* amorphous Si₀.₇₂Y₀.₂₁Al₀.₀₇O₀.₇₄N₀.₇₄: r²SCAN+rVV10 (remark: a learned potential made the glass) Cahill-Watson-Pohl minimum thermal conductivity at T = 300 K 1.3 W m⁻¹ K⁻¹, high-temperature amorphous limit of thermal conductivity (Cahill–Pohl) 1.7 W m⁻¹ K⁻¹, longitudinal acoustic velocity 7.48 km s⁻¹, transverse sound velocity vt 4.21 km s⁻¹
* amorphous Si68H20N12 at 2.412 g/cm³: r²SCAN+rVV10 (remark: a learned potential made the glass) Cahill-Watson-Pohl minimum thermal conductivity at T = 300 K 1.2 W m⁻¹ K⁻¹, high-temperature amorphous limit of thermal conductivity (Cahill–Pohl) 1.5 W m⁻¹ K⁻¹, longitudinal acoustic velocity 7.68 km s⁻¹, transverse sound velocity vt 4.32 km s⁻¹
* amorphous TiO₂–Al₂O₃ (93.6 mol% TiO₂, 6.4 mol% Al₂O₃): r²SCAN+rVV10 (remark: a learned potential made the glass) Cahill-Watson-Pohl minimum thermal conductivity at T = 300 K 1.2 W m⁻¹ K⁻¹, high-temperature amorphous limit of thermal conductivity (Cahill–Pohl) 1.5 W m⁻¹ K⁻¹, longitudinal acoustic velocity 6.46 km s⁻¹, transverse sound velocity vt 3.49 km s⁻¹
* amorphous Si₀.₉₄Ca₀.₀₆O₀.₇₄N₀.₈: r²SCAN+rVV10 (remark: a learned potential made the glass) Cahill-Watson-Pohl minimum thermal conductivity at T = 300 K 1.4 W m⁻¹ K⁻¹, high-temperature amorphous limit of thermal conductivity (Cahill–Pohl) 1.9 W m⁻¹ K⁻¹, longitudinal acoustic velocity 8.48 km s⁻¹, transverse sound velocity vt 4.88 km s⁻¹
* amorphous In₂O₃–Ga₂O₃–MgO–ZnO (41.2 mol% In₂O₃, 26.9 mol% Ga₂O₃, 20.2 mol% MgO, 11.8 mol% ZnO): r²SCAN+rVV10 (remark: a learned potential made the glass) Cahill-Watson-Pohl minimum thermal conductivity at T = 300 K 0.96 W m⁻¹ K⁻¹, high-temperature amorphous limit of thermal conductivity (Cahill–Pohl) 1.1 W m⁻¹ K⁻¹, longitudinal acoustic velocity 5.10 km s⁻¹, transverse sound velocity vt 2.65 km s⁻¹
* amorphous Ta₂O₅–Nb₂O₅–ZrO₂–Y₂O₃ (31.1 mol% Ta₂O₅, 24.6 mol% Nb₂O₅, 36.1 mol% ZrO₂, 8.2 mol% Y₂O₃): r²SCAN+rVV10 (remark: a learned potential made the glass) Cahill-Watson-Pohl minimum thermal conductivity at T = 300 K 0.84 W m⁻¹ K⁻¹, high-temperature amorphous limit of thermal conductivity (Cahill–Pohl) 0.91 W m⁻¹ K⁻¹, longitudinal acoustic velocity 4.57 km s⁻¹, transverse sound velocity vt 2.44 km s⁻¹
* amorphous SiO₂–La₂O₃ (87 mol% SiO₂, 13 mol% La₂O₃): r²SCAN+rVV10 (remark: a learned potential made the glass) Cahill-Watson-Pohl minimum thermal conductivity at T = 300 K 0.88 W m⁻¹ K⁻¹, high-temperature amorphous limit of thermal conductivity (Cahill–Pohl) 0.98 W m⁻¹ K⁻¹, longitudinal acoustic velocity 4.90 km s⁻¹, transverse sound velocity vt 2.75 km s⁻¹
* amorphous La₂O₃–BaO (49.3 mol% La₂O₃, 50.7 mol% BaO): r²SCAN+rVV10 (remark: a learned potential made the glass) Cahill-Watson-Pohl minimum thermal conductivity at T = 300 K 0.55 W m⁻¹ K⁻¹, high-temperature amorphous limit of thermal conductivity (Cahill–Pohl) 0.57 W m⁻¹ K⁻¹, longitudinal acoustic velocity 3.77 km s⁻¹, transverse sound velocity vt 1.88 km s⁻¹